Computed values

a-SiO2 with an OH site density of 4.1 sites/nm², RuO4 adsorbed on a full inhibitor layer of HCOOH (bound by HCOOH + OH* → CHO2* + H2O; 4.1 per nm²), 10 Pa gas pressure, 1.45 nm² cell / transition-state theory on optB88-vdW//r²SCAN+rVV10 (remark: not checked against measurements; one patch of a glass that a learned potential made; the slab has a lower form; with estimated vibrations) / lg θeq for molecular adsorption at 250 °C, with no reactions considered: -5.0
clean W(110) surface, HfI4 adsorbed on a full inhibitor layer of acetylacetone (enol) (bound by Hacac → C5H7O2* + ½ H2; 2.7 per nm²), 10 Pa gas pressure, 1.48 nm² cell / transition-state theory on r²SCAN+rVV10 (remark: not checked against measurements; with estimated vibrations) / lg θeq for molecular adsorption at 250 °C, with no reactions considered: -9.4